1. InAlP2 [Pmc21], (110) surface, 10.4 Å film: DFT-r2SCAN surface energy γ 0.75 J/m^2
2. (001) AlN3Sc2 surface [#139], d_slab = 6.5 Å: MACE-MPA-0 (machine-learned potential) surface energy γ 1.07 J/m^2
3. L10 CoPt [P4/mmm], (110) surface, 9.4 Å film: DFT-PBE (remark: doubtful: it includes the strain energy of another functional's geometry) surface energy γ 2.34 J/m^2
4. (0001) α-quartz O2Si surface [#154], d_slab = 5.5 Å: PET-OMAD-S (machine-learned potential) surface energy γ 2.35 J/m^2 [experiment: O2Si (quartz, P3121): mean surface energy = 0.78 J/m² (powder)]